Calculations on diffusion of interstitial Al in MoS2 (molybdenum disulfide) (bulk 2H, q=+1) with CCSD(T) embedded in RPA+ (remark: The program warned of gap_may_close; The program warned of embedding_orbital_count_uncertain and gap_may_close; this method missed its lab check) yield an E_mig (within the (0 0 1) plane) of 1.32 eV.

Calculations on the (0001) surface of ScMgAu2Zn2 (P-3m1) (ending in half a plane of Mg over AuZn) with r2SCAN meta-GGA yield a surface formation energy of 1.00 J/m2.

With r²SCAN+rVV10, we obtain for HfSe2 (R-3m) a monolayer ionization energy of 5.90 eV, an E_vac − E_CBM (monolayer) of 4.94 eV, a layer thickness between outermost atomic planes of 3.12 Å, a layer strain upon isolation from the bulk of 0.0 %, a d_interlayer (bulk) of 6.36 Å and a closest atomic contact between neighboring layers of 3.90 Å.

Calculations on an Y_Mg center in sellaite (magnesium fluoride) with HSE06 hybrid DFT (remark: further charges may be stable) yield a ZPL (h⁺ capture at q = 0) of 8.76 eV, a relaxation energy for hole capture in charge state 0 of 1.47 eV, an average phonon energy ⟨ħω⟩ for hole trapping at a defect of charge 0 of 57 meV, a Huang–Rhys factor (lower bound) for hole capture in the 0 charge state of 25.6, a crossing-point barrier for nonradiative multiphonon hole capture by the center in charge state 0 of 9.07 eV and a luminescence band maximum for radiative capture of a hole by the defect with charge 0 of 7.30 eV.

With r2SCAN meta-GGA, we obtain for BiKP2S6(100) surface (P21, No. 4) (terminated by S over S, from the bulk band edges) an EA of 3.62 eV.

Calculations on the (210) surface of MgS (F-43m) (ending in half a plane of S over Mg, from the bulk band edges) with HSE06 hybrid DFT yield an EA of 2.86 eV.

With r²SCAN+rVV10, we obtain for CuS3Ta (P21/m, No. 11) a calculated monolayer bandgap Eg of 0.38 eV, a calculated lowest single-layer direct bandgap of 0.46 eV and a calculated monolayer band gap with spin-orbit coupling of 0.38 eV.

With r²SCAN with HSE06 band edges, we obtain for a Va_Hf center in HfZrO4 (HZO) (P-4m2, No. 115) (in the growth that favours it most) an energy of defect formation with the Fermi level at the gap centre of 0.88 eV.

With r²SCAN with HSE06 band edges, we obtain for a P_Si center in As4Ga2SiZn (I-42m, No. 121) a ZPL (h⁺ capture at q = 0) of 1.22 eV, a relaxation energy for hole capture in charge state 0 of 0.18 eV, an average phonon energy ⟨ħω⟩ for hole trapping at a defect of charge 0 of 24 meV, a Huang–Rhys factor (lower bound) for hole capture in the 0 charge state of 7.4, a crossing-point barrier for nonradiative multiphonon hole capture by the center in charge state 0 of 1.56 eV and a luminescence band maximum for radiative capture of a hole by the defect with charge 0 of 1.05 eV.

With r²SCAN+U, we obtain for Mo2Ni3O11Se(010) surface (P-1, No. 2) (terminated by Ni3O8 over 2 Mo) a surface relaxation Δz of the outer Ni atoms (relative to the slab center, outward positive) of -0.03 Å.

With PBE0, we obtain for Al on La's site next to Al on La's site in hexagonal La2O3 (P-3m1) a metastable charge-state transition level (0/-) referenced to the VBM of 5.60 eV.

Calculations on Nb2IrS6 (C2/m) with r²SCAN+rVV10 yield a N(EF) including spin-orbit coupling of 0.27 per eV per atom and a cohesive energy with SOC of 5.21 eV per atom.

With r2SCAN meta-GGA, we obtain for Na2CuV2O4F6·2H2O(21-1) surface (P21/c, No. 14) (terminated by O2F2 over OFH, from the bulk band edges) an ionization potential (IP) of 6.71 eV.

With r2SCAN meta-GGA, we obtain for the (201) surface of Y3ZrZn4 (P4/mmm) (ending in Y over Zn and Zr) a work function φ of 3.61 eV.

With r²SCAN+rVV10 with HSE06 band edges, we obtain for N on Te's site in Cu2InGaTe2Se2 (C2) a charge-state transition level (0/-) referenced to the VBM of 0.03 eV and a charge-state transition level (0/-) under the CBM of 0.94 eV.

Calculations on dilute-limit Sb incorporation in FeGeMn (P-3m1, No. 164) with r2SCAN meta-GGA (remark: it replaces Ge) yield a heat of solution ΔH_sol at the solubility limit of 0.86 eV and a change in volume on solute incorporation of 9.6 Å³ per solute atom.

With HSE06 hybrid DFT, we obtain for Ba3CaO9Ru2(0001) surface (P63/mmc, No. 194) (terminated by a half layer of Ca over 3 O, from the bulk band edges) an EA of 1.27 eV.

Calculations on a Va_S center in DyPSSe3 (P-1, No. 2) (in the growth that favours it most) with r²SCAN+rVV10 with HSE06 band edges (remark: further charges may be stable) yield a ΔEf(q = +2) with the Fermi energy at the VBM of 0.81 eV, a ΔEf(q = +1) with the Fermi energy at the VBM of 0.51 eV and a ΔEf(q = 0) with the Fermi energy at the VBM of 1.25 eV.

Calculations on a La_Sr center in rock-salt strontium selenide (in the growth that favours it most) with r²SCAN+rVV10 with HSE06 band edges (remark: further charges may be stable) yield a ΔEf(q = +1) with the Fermi energy at the VBM of -2.36 eV and a ΔEf(q = 0) with the Fermi energy at the VBM of 0.66 eV.

With r²SCAN with HSE06 band edges, we obtain for interstitial H in Ag10Si3S11 (P-1) (in the growth that favours it most) a ΔEf(q = +1) with the Fermi energy at the VBM of 0.44 eV and a ΔEf(q = -1) with the Fermi energy at the VBM of 2.90 eV.

With r2SCAN meta-GGA, we obtain for La3RuSi3(010) surface (C2/m, No. 12) (terminated by La3RuSi3 over La3RuSi3) a surface formation energy of 1.37 J/m2.

With r2SCAN meta-GGA, we obtain for the (001) surface of SmPtSn (Pnma) (ending in Sm over PtSn) a surface formation energy of 1.33 J/m2.

With r²SCAN with HSE06 band edges, we obtain for a Pt_Zn center in ZnInGaO4 (indium gallium zinc oxide) (R3m, No. 160) (remark: further charges may be stable) a N_unpaired (q = +3) of 1, a N_unpaired (q = +2) of 2, a N_unpaired (q = +1) of 1 and a N_unpaired (q = 0) of 0.00.

With r²SCAN with HSE06 band edges, we obtain for Li on Ca's site in orthorhombic Ca2Si (Pnma) (site 4c at 0.15 0.25 0.58) a charge-state transition level (0/-) referenced to the VBM of 0.01 eV and a charge-state transition level (0/-) under the CBM of 0.70 eV.

Calculations on a (001)-oriented surface of Rb2UO4 (rubidium uranate) (I4/mmm, No. 139) (terminated by Rb over O) with r2SCAN meta-GGA yield a direction-averaged surface stress (tensile positive) of 0.1 N/m.

Calculations on a Si_Ti center in columbite titanium dioxide with HSE06 hybrid DFT yield a charge-state transition level (2+/+) referenced to the VBM of 0.80 eV, a charge-state transition level (2+/+) under the CBM of 3.39 eV, a charge-state transition level (+/0) referenced to the VBM of 0.85 eV and a charge-state transition level (+/0) under the CBM of 3.35 eV.

Calculations on the (Si_Ge–Ga_Ge) defect complex in rutile germanium dioxide (P42/mnm, No. 136) with PBE0 yield a complex binding energy for (Ga_Ge-Si_Ge) (q = 0) from Ga_Ge (q = 0) + Si_Ge (q = 0) (positive means attraction) of 0.16 eV and a complex binding energy for (Ga_Ge-Si_Ge) (q = -1) from Ga_Ge (q = -1) + Si_Ge (q = 0) (positive means attraction) of 0.05 eV.

Calculations on B2 IrSc(100) surface (Pm-3m, No. 221) (terminated by a half layer of Ir over Sc) with r2SCAN meta-GGA yield a direction-averaged surface stress (tensile positive) of 1.6 N/m.

With r2SCAN meta-GGA, we obtain for Sr3Al2P4 (C2/c) an average volume per atom of 24.9 Å^3/atom.

With r²SCAN with HSE06 band edges, we obtain for a F_O center in MgO5Sn2 (Cmcm, No. 63) (site 8f at 0 0.05 0.12) a charge-state transition level (+/0) referenced to the VBM of 3.55 eV and a charge-state transition level (+/0) under the CBM of 0.05 eV.

With r2SCAN meta-GGA, we obtain for Ni2O5Zn (C2/m, No. 12) a magnetization of 0.27 T and a spin polarization ratio at the Fermi level of 100 %.

Calculations on vanadium on the Ta site in O5TaV (P21/c, No. 14) (site 4e at 0.06 0.25 0.36, in the growth that favours it most) with r²SCAN with HSE06 band edges yield an energy of defect formation with the Fermi level at the gap centre of 0.58 eV.